We ran r²SCAN on monoclinic potassium thorium phosphate [C2/c, no. 15] (remark: has imaginary modes) and found that its most imaginary phonon frequency is -36 cm-1, its highest phonon frequency is 1193 cm-1 and its highest longitudinal phonon frequency at gamma is 1193 cm-1. When Y3InO6 [Cmc21] (at 600 K) is calculated with r²SCAN, the median free path (heat carriers) is 6.2 nm, the median speed (heat carriers) is 2.5 km/s and the median lifetime (heat carriers) is 2.3 ps. When tetragonal Sn₄IrLi [I4/mcm, no. 140] is calculated with HSE06+SOC, the undoped carriers of each sign (300 K) is 3.9e+20 per cm³, the undoped carriers of each sign (600 K) is 4.7e+20 per cm³ and the undoped carriers of each sign (900 K) is 5.8e+20 per cm³. When tetragonal CrBiSbO₆ [P4₂nm, no. 102] (calculated at 600 K) is calculated with r2SCAN+U, the frequency below which heat is carried in 100 nm grains (50%) is 76 cm-1 and the frequency below which heat is carried in 100 nm grains (90%) is 221 cm-1. We ran HSE06+SOC on Zr3Pd4Bi2Sb2 [I-42m] and found that its undoped conductivity over relaxation time (300 K) is 2.7e-05 ×10¹⁸ per Ω m s, its undoped conductivity over relaxation time (600 K) is 0.019 ×10¹⁸ per Ω m s and its undoped conductivity over relaxation time (900 K) is 0.23 ×10¹⁸ per Ω m s. We ran r²SCAN on monoclinic Ga₂Gd₄O₉ [P2₁/c, no. 14] (calculated at 300 K) and found that its lattice thermal conductivity within one 100 nm grain (a) is 2.0 W/(m K), its lattice thermal conductivity within one 100 nm grain (b) is 1.7 W/(m K) and its lattice thermal conductivity within one 100 nm grain (c) is 1.5 W/(m K). We ran r2SCAN+rVV10 on monoclinic ZnBi₂O₄ [C2/m, no. 12] (remark: has imaginary modes; without LO-TO splitting) and found that its highest zone-center phonon is 584 cm⁻¹. We ran r²SCAN on trigonal SnZnMgF₆ [P312, no. 149] and found that its strongest Raman line is 442 cm-1, its strongest Raman line percent of area is 66, its strongest Raman line efficiency is 21 ×10⁻⁹ per cm per sr, its total Raman efficiency is 33 ×10⁻⁹ per cm per sr and its mean electronic permittivity is 2.66. We ran r²SCAN on Ag3In(AsO4)2 [C2/m] (remark: has imaginary modes; without LO-TO splitting) and found that its highest zone-center phonon is 841 cm⁻¹. We ran r2SCAN+rVV10 on rhombohedral SnPbTe₂ [R3m, no. 160] and found that its rms displacement at 298 K (Pb, c) is 0.140 Å, its rms displacement at 298 K (Pb, perpendicular to c) is 0.133 Å, its rms displacement at 298 K (Sn, c) is 0.132 Å, its rms displacement at 298 K (Sn, perpendicular to c) is 0.134 Å, its rms displacement at 298 K (Te, c) is 0.124 Å and its rms displacement at 298 K (Te, perpendicular to c) is 0.126 Å. When trigonal Ti₆O [P3̄1c, no. 163] (calculated at 300 K) is calculated with r²SCAN, the frequency below which heat is carried (50%) is 108 cm-1 and the frequency below which heat is carried (90%) is 206 cm-1. We ran r²SCAN on monoclinic VNaO₂F₂ [P2₁, no. 4] and found that its hole Frohlich coupling is 6.61 and its mean longitudinal polar phonon is 64 meV. When hole carriers in monoclinic ordered Sr₀.₂Ca₀.₈Se [C2/m, no. 12] is calculated with HSE06+SOC, the Seebeck coefficient at 600 K (doping 1e+18 per cm³) is 575 μV/K, the Seebeck coefficient at 600 K (doping 1e+19 per cm³) is 377 μV/K, the Seebeck coefficient at 600 K (doping 1e+20 per cm³) is 190 μV/K and the Seebeck coefficient at 600 K (doping 1e+21 per cm³) is 64 μV/K. When Te2SO7 [Pmn21] is calculated with r2SCAN and r2SCAN+rVV10, the highest polar longitudinal frequency is 1197 cm-1. We ran r2SCAN+rVV10 and r2SCAN on monoclinic Al₂InSb₃ [Cc, no. 9] (remark: signs depend on the cell's orientation) and found that its piezoelectric strain coefficient (d31) is 0.6 pC/N, its piezoelectric strain coefficient (d32) is 0.8 pC/N, its piezoelectric strain coefficient (d33) is -1.3 pC/N and its piezoelectric strain coefficient (d35) is -0.1 pC/N. When hole carriers in orthorhombic ordered CdTe₀.₂₅Se₀.₇₅ [Pmm2, no. 25] is calculated with HSE06+SOC, the highest power factor over relaxation time (300 K) is 6.2 ×10¹⁰ W/(m K² s), the highest power factor over relaxation time (600 K) is 15 ×10¹⁰ W/(m K² s) and the highest power factor over relaxation time (900 K) is 24 ×10¹⁰ W/(m K² s). When beta-magnesium silver antimonide is calculated with HSE06+SOC, the undoped conductivity over relaxation time (300 K) is 97 ×10¹⁸ per Ω m s, the undoped conductivity over relaxation time (600 K) is 98 ×10¹⁸ per Ω m s and the undoped conductivity over relaxation time (900 K) is 100 ×10¹⁸ per Ω m s. When orthorhombic Y₂BaGeN₄ [Cmcm, no. 63] is calculated with r²SCAN, the highest phonon frequency is 809 cm-1, the highest longitudinal phonon frequency at gamma is 809 cm-1, the mean phonon frequency is 308 cm-1, the Debye temperature of the mean phonon frequency is 591 K, the widest phonon gap is 133 cm-1 and the zero point energy is 57.3 meV/atom. We ran r2SCAN+rVV10 on Ga2SeS2 [I41md] (at 600 K) and found that its lattice thermal conductivity within one 100 nm grain (a) is 1.3 W/(m K), its lattice thermal conductivity within one 100 nm grain (b) is 1.3 W/(m K) and its lattice thermal conductivity within one 100 nm grain (c) is 1.0 W/(m K). We ran r²SCAN on the Mn(2p) photoemission peak of cubic Co₂₁Mn₂B₆ [Fm3̄m, no. 225] (reference: ferromagnetic MnP, in space group 62) and found that its binding energy from the Fermi level is 638.31 eV, its binding energy shift is -0.39 eV, its initial state part of the shift is -1.13 eV and its screening part of the shift is 0.74 eV. We ran r²SCAN on Li2SrGeS4 [I-42m] and found that its strongest Raman line is 367 cm-1, its strongest Raman line percent of area is 57, its strongest Raman line efficiency is 810 ×10⁻⁹ per cm per sr, its total Raman efficiency is 1400 ×10⁻⁹ per cm per sr and its mean electronic permittivity is 4.54. When n-type carriers in tetragonal ordered CaSe₀.₅S₀.₅ [P4/nmm, no. 129] is calculated with r2SCAN+SOC, the Seebeck coefficient at 300 K (doping 1e+18 per cm³) is -500 μV/K, the Seebeck coefficient at 300 K (doping 1e+19 per cm³) is -304 μV/K, the Seebeck coefficient at 300 K (doping 1e+20 per cm³) is -128 μV/K and the Seebeck coefficient at 300 K (doping 1e+21 per cm³) is -33 μV/K. We ran r2SCAN+U on monoclinic BaMnAs₂O₈ [C2/m, no. 12] and found that its volume is 14 Å³ per atom. When Ca7H12Cl2 [P-6] is calculated with r²SCAN, the highest phonon frequency is 1168 cm-1, the mean phonon frequency is 588 cm-1, the Debye temperature of the mean phonon frequency is 1128 K, the widest phonon gap is 311 cm-1, the zero point energy is 109.4 meV/atom and the isochoric specific heat at 298 K is 0.802 J/(g K).